{"formula": "a-GaZnO (Ga:Zn = 1:1)", "case": "Ga atom (bonded to 4 O; 3.77 Å from the defect) at an O vacancy holding one H (charge -1; as H on metal; the missing O was bonded to 2 Ga and 1 Zn; nearest metals Ga at 1.2 Å, Ga at 1.7 Å, Zn at 2.7 Å, Ga at 3.5 Å and Zn at 3.6 Å)", "xc": "LAK on r²SCAN geometries", "remark": "such values missed their lab check; a learned potential made the glass; metals trap two of the electrons", "⁷¹Ga C_Q [MHz]": 12.2}
{"formula": "rutile titanium dioxide", "case": "vanadium-on-Ti substitution, spin state with total moment 0 μB for defect charge +1 and 1 μB for defect charge 0", "xc": "HISS", "remark": "depends on the cell's size; the host also self-traps holes; such values missed their lab check", "vertical emission energy for recombination of a valence band hole with the defect in charge state 0 [eV]": 0.40, "optical ionization energy (vertical) for hole detrapping from charge +1 [eV]": 3.17}
{"formula": "diamond-cubic Ge", "sg": "Fd-3m", "case": "Al on Ge's site next to N on Ge's site, at the measured lattice, charge -1, spin 1/2, about Cs symmetry, nucleus: Al with 1 N at 1.90 Å and 3 Ge at 2.49 to 2.54 Å, part of the defect, 3.61 Å from the atom with the most spin", "xc": "hybrid DFT (HSE06)", "remark": "this charge is never the stable one; the isotropic part lacks core polarization", "isotropic ²⁷Al HFCC [MHz]": -6.54, "²⁷Al anisotropic hyperfine constant b (A∥ = a + 2b) [MHz]": 0.72}
{"formula": "cubic Y2O3", "sg": "Ia-3", "case": "Hf on Y's site, on the Y site with 6 O neighbours at a mean 2.28 Å, net spin 0 μB at charge +1 and 1 μB at charge 0, in a metastable form at charge +1", "xc": "hybrid DFT (HSE06)", "remark": "such energies were too low in their lab check", "vertical photoionization energy for electron emission from charge state 0 [eV]": 1.82}
{"formula": "HCOOH adsorbed on bare Ti(0001)", "case": "coverage 0.84 per nm², intact", "xc": "r²SCAN+rVV10", "remark": "this method missed its lab check; the slab's magnetism is unchecked; the slab's magnetism is probably much exaggerated; at best metastable, as a reacted form is lower in r2SCAN+rVV10", "adsorption energy, defined as E(adsorbate/surface) − E(surface) − E(free adsorbate) [eV]": -2.93}
{"formula": "ruthenium substituting for aluminum at the coincidence interface of Al3Sc(111) with two graphene layers", "case": "1 solute atom/0.87 nm², supercell matching 3:16 surface cells, rotation θ = 30°, ε(graphene) = 1.8%, 1.8%", "xc": "r²SCAN+rVV10", "remark": "the same calculation in r2SCAN missed its lab check; an idealized interface, with no sites tried inside the graphene; a lower, rearranged form isn't counted", "Rice-Wang change in work of separation per solute atom, solute on the Al3Sc fracture surface (negative if embrittling) [eV]": 0.03, "change in interfacial work of separation ΔW_sep per area, solute on the Al3Sc side after fracture [J/m^2]": 0.01}
{"formula": "o-Hf0.5Zr0.5O2(100)/a-SiO2 heterostructure", "case": "Hf atom (bonded to 6 O at 2.08 to 2.19 Å; 2.2 Å from the defect's centre; 3.5 Å into the orthorhombic Hf0.5Zr0.5O2 from the interface) at an O vacancy (charge +1; spin moment 1 μB; 4.5 Å into the orthorhombic Hf0.5Zr0.5O2 from the interface) in a stack", "xc": "hybrid DFT (HSE06)", "remark": "one small model of the interface; the alloy is an ordered stand-in", "ground-state IAO charge of Hf [e]": 1.42}
{"formula": "complex of Ru(C2H5)Cl3 with Zn(C2H5)Cl formed when RuCl4 and Zn(C2H5)2 exchange ligands in the gas phase", "case": "S = 0", "xc": "ωB97X-D3(BJ)", "Zn-Cl bond distance (bond that forms during the reaction) [Å]": 2.31, "Zn–Cl Mayer BO (bond made in the reaction)": 0.53}
{"formula": "one Sc atom on a free-standing octahedral (1T) PtS2 monolayer missing one S atom from its upper face", "xc": "HSE06+rVV10 on r²SCAN+rVV10 geometries", "remark": "not checked against measurements; at its deepest site the atom has taken the place of one Pt, which it pushed off; a lower state that displaces an atom of the sheet isn't counted", "penetration barrier through the sheet from the most stable site [eV]": 1.92}
{"formula": "single H atom inserted into amorphous W64B20N16", "case": "single cell, most stable site, neighbours W 1.85, W 1.88, B 2.26 Å, no ZPE", "xc": "PBEsol on rescaled r²SCAN geometries", "remark": "not checked against measurements; a learned potential made the glass", "solution energy per atom at the most stable site relative to H2 gas [eV]": -0.18}
{"formula": "adsorbed CH3 on Ir(111) with preadsorbed O at 9.7 atoms/nm²", "case": "1.03 nm² surface supercell", "xc": "optB88-vdW//rev-vdW-DF2", "remark": "the same calculation in rev-vdW-DF2 missed its lab check on clean surfaces; the layer rearranges into a higher form than its reference, and a lower one may exist; the search may have missed a lower arrangement of the layer", "energy of adsorption (negative = exothermic) [eV]": -1.86, "shift in adsorption energy vs. the clean surface (positive if weaker) [eV]": 0.34}
{"formula": "C", "sg": "Fd-3m", "case": "B on C's site next to Sn on C's site, charge 0, spin 1/2, about C3v symmetry, nucleus: Sn with 6 C at 1.89 to 2.56 Å and 1 B at 1.94 Å, part of the defect, 1.94 Å from the atom with the most spin", "xc": "r²SCAN on HSE06 geometries", "∫(ρ↑ − ρ↓) dV over the atom's Voronoi cell [electrons]": 0.149}
{"formula": "WS2 (2H, freestanding monolayer, 2% biaxial compression) with C in place of one S atom", "xc": "r²SCAN+rVV10", "remark": "such values missed their lab check", "E(-1/0) - E_VBM [eV]": 1.12, "E_CBM - E(-1/0) [eV]": 0.99, "vacuum-aligned ε(0/-1) [eV]": -4.75, "E(-2/-1) - E_VBM [eV]": 2.63, "E_CBM - E(-2/-1) [eV]": -0.53, "vacuum-aligned ε(-1/-2) [eV]": -3.23}
{"formula": "wurtzite aluminum nitride", "sg": "No. 186", "case": "(Ge_Al + Ge_Al) complex, charge -1, spin 1/2, about Cs symmetry, nucleus: Al with 4 N at 1.87 to 1.89 Å, 3.24 Å from the atom with the most spin, mean of 2 alike", "xc": "DD-PBE0 on HSE06 geometries", "remark": "this charge is never the stable one", "²⁷Al CQ [MHz]": 1.68, "∫(ρ↑ − ρ↓) dV over the atom's Voronoi cell [electrons]": 0.012}
{"formula": "the aqueous equilibrium [Ga(H2PO4)2(H2O)4]⁺ + H2PO4⁻ ⇌ [Ga(H2PO4)3(H2O)3] + H2O", "case": "ligand, in any protonation state: phosphate", "xc": "PBE0-D3(BJ)/SMD//B3LYP-D4 with 12 explicit outer waters", "remark": "the same calculation in ωB97M-V/SMD missed its lab check; the method's mean absolute error on like measurements is 3.3 log units", "log stability constant (log₁₀ K) at 25 °C": 1.9}
{"formula": "thermal ALD of Mo3Si on Si-terminated Mo3Si(110) from Mo((CH3)3CN)2(N(CH3)2)2, then SiH4", "case": "doses: 10 Pa for 2 s then 100 Pa for 10 s, with 5 s purges", "xc": "a mean-field microkinetic model on rev-vdW-DF2 (worse than guessing on published processes)", "remark": "this model missed its lab check; growth from the precursor alone may be false; the model has no sink for the precursor's carbon, so any that stays limits growth; saturation is unsure, as dense layers rebuild the surface; unlimited, CVD-like growth from an endless supply of gas, off the film's composition, with solid C favoured; the precursor alone deposits more if its residues can form a compound", "net growth per cycle of molybdenum at a deposition temperature of 400 °C [atoms/nm²]": 87, "net growth per cycle of silicon at a deposition temperature of 400 °C [atoms/nm²]": 170}
{"formula": "Cl segregated to a substitutional site at the Σ5 (310)[001] STGB in fcc Cu", "case": "0 K tensile test normal to the grain boundary with no lateral cell relaxation, one Cl atom for every 0.20 nm² of boundary, 40-site bicrystal model measuring 3.6 Å in its narrowest direction with a boundary every 12 Å, original gauge length for strain taken as the clean bicrystal's length", "xc": "DFT (r2SCAN)", "remark": "a rearranged structure's, as its atoms slid first", "distance between the Cu–Cu neighbours stretched most by the load at the highest stress [Å]": 3.58, "radius of the largest void, to the nearest nucleus, at the highest stress [Å]": 2.1, "maximum transverse slip between neighbouring atoms at the ideal strength point [Å]": 0.6}
{"formula": "yttrium adatom on tungsten (100)", "xc": "DFT (PBEsol)", "remark": "the same calculation in r2SCAN+rVV10 missed its lab check on metal adatoms", "adsorption energy referenced to the isolated gas-phase atom (negative if bound) [eV]": -5.830}
{"formula": "GaAlSb2", "sg": "P-4m2", "case": "C on Sb's site, an ordered alloy, with the pure elements as reservoirs", "xc": "hybrid DFT (HSE06)", "remark": "not checked against measurements", "midgap formation energy [eV]": 2.23, "preferred defect charge q with the electron chemical potential at mid-gap [e]": -1, "defect formation energy at the valence band maximum (q = -1) [eV]": 2.78}
{"formula": "the reaction TiCpCl3* → TiCpCl2* + Cl* on Al-terminated γ-TiAl(110) precovered with 6.6 H per nm²", "case": "1.37 nm² cell", "xc": "harmonic transition-state theory on rev-vdW-DF2", "remark": "this method missed its lab check on clean surfaces' barriers; counts from the reactant's rearranged layer; the top may be too high, as its layer is in a higher form than the reactant's; may be too fast, as any rise to the separated fragments isn't counted", "log₁₀ of the reaction probability per gas-surface collision at 300 °C, without blocking by the layer": 0.0}
{"formula": "bixbyite scandia", "case": "(V_Sc + Ge_Sc) complex, minimum-energy geometry along the jump path", "xc": "DFT (r2SCAN)", "remark": "a rival form or path lies close; not checked against measurements", "trace of the relaxation volume tensor for q = -2, EF at the VBM [Å3]": 1.2, "ΔV_rel (q = -2, EF = EC) [Å3]": -1.4}
{"formula": "surface reaction N2H4(ads) → 2 NH2(ads) on Mo(321) with N(CH3)2 preadsorbed at a coverage of 3.6 nm⁻²", "case": "1.11 nm² surface supercell", "xc": "optB88-vdW//rev-vdW-DF2", "remark": "not checked against measurements", "reaction energy relative to isolated adsorbed species, without coadsorbate interactions [eV]": -3.14}
{"formula": "iron adatom on niobium (110)", "xc": "r²SCAN+rVV10", "remark": "this method missed its lab check on metal adatoms; functionals disagree on its spin", "adsorption energy referenced to the isolated gas-phase atom (negative if bound) [eV]": -3.863}
{"formula": "a-InGaO (In:Ga = 1:5)", "case": "Ga atom (bonded to 5 O at 1.90 to 2.00 Å), defect-free, melt-quenched sample 5", "xc": "r²SCAN with semicore states", "remark": "such values missed their lab check; a learned potential made the glass", "⁷¹Ga C_Q [MHz]": -13.9}